Calculated properties

According to r²SCAN-D4/SMD//B3LYP-D4 with no outer waters, the aqueous conversion of [B(C6H5O2)(OH)2] (trigonal planar, singlet, ligand bound by 1 phenolic O, protonated at phenolic O) to [B(C6H4O2)(OH)] (trigonal planar, singlet, ligand bound by 2 phenolic O) (balanced by liquid water; ligand, in any protonation state: catecholate) (remark: not checked against measurements) has a standard Gibbs free energy change at 25 °C of -0.1 kJ/mol.

At the RPBE//r²SCAN+rVV10 level, the etch step (*Si)2SiCl2 + H2O(g) → (*Si)SiCl2(OH) + *SiH (H2O breaking the Si-Si back bond; once the site has reacted with 1 Cl2) on (2×1)-reconstructed Si(100) surface with each dimer atom capped by a single Cl (in-plane cell area of 1.18 nm²) (remark: r2SCAN+rVV10 missed its lab check on barriers; includes the strain of a crowded layer) shows an activation barrier relative to the adsorbed reactants of 0.64 eV, a transition-state energy minus the sum of the isolated reactant energies of 0.73 eV, an energy barrier for the reverse reaction of 1.63 eV and an effective barrier (largest energy rise from an earlier to a later state along the pathway) of 0.73 eV.

According to rev-vdW-DF2, adsorbed NH<sub>2</sub> on bare Ta(110) (molecular adsorption, coverage 0.81 nm⁻²) (remark: the same calculation in r2SCAN+rVV10 missed its lab check) has an adsorption energy, defined as E(adsorbate/surface) − E(surface) − E(free adsorbate) of -3.97 eV.

According to LAK on r²SCAN geometries, a Ga atom (neighbours O at 1.86, 1.87, 1.88 and 1.92 Å; nearest metal Ga at 3.01 Å; 2.22 Å from the defect) at an O vacancy (charge +1; the missing O was bonded to 1 In and 3 Ga; nearest metals Ga at 1.9 Å, Ga at 2.2 Å, Ga at 2.3 Å, In at 2.5 Å and Ga at 3.4 Å) in amorphous InGaO_x (In/Ga = 1/5) (remark: not checked against measurements; a learned potential made the glass; the isotropic part lacks core polarization; this form is never the stable one in HSE06) has an isotropic component of the ⁶⁹Ga hyperfine coupling tensor of 164 MHz, a ⁶⁹Ga hyperfine tensor principal component with the smallest absolute value of 155 MHz, an intermediate-magnitude principal value of the ⁶⁹Ga hyperfine tensor of 156 MHz and a principal ⁶⁹Ga HFCC (largest in magnitude) of 182 MHz.

According to DFT (r2SCAN), an O atom (bonded to 2 In and 1 Ga at 1.90 to 2.20 Å) in amorphous 3:1:2 indium-gallium-zinc oxide (defect-free, melt-quenched sample 2) (remark: such values missed their lab check; a learned potential made the glass) has a ¹⁷O quadrupolar coupling constant C_Q of 5.09 MHz and an EFG asymmetry parameter η of 0.11.

At the B2GP-PLYP-D3(BJ)//ωB97X-D3(BJ) level, gas-phase dissociative attachment (e + MoH(CO)<sub>3</sub> → CO + MoH(CO)<sub>2</sub>⁻) (remark: not checked against measurements; a ground state's spin is unsure) shows an E<sub>th</sub> (thermochemical, 0 K) of -0.11 eV.

At the RPBE level, atomic fluorine adsorbed on the clean (111) facet of Pd (coverage of 0.95 nm⁻²) shows a shortest interfacial F-Pd bond, adsorbate F to substrate Pd of 2.29 Å.

According to ωB97M-V/SMD//B3LYP-D4, aqueous SiF2-O in the ring SiF2O(SiH2O)2 (prior to attack on the bond marked by the dash) has a Si–O(leaving group) Wiberg bond index of 0.76, an IAO atomic charge at the Si centre of 2.08 e, an IAO partial charge of the leaving oxygen atom of -1.02 e, an energy of the highest occupied molecular orbital of -11.112 eV and an ε<sub>LUMO</sub> (orbital may be diffuse) of 0.717 eV.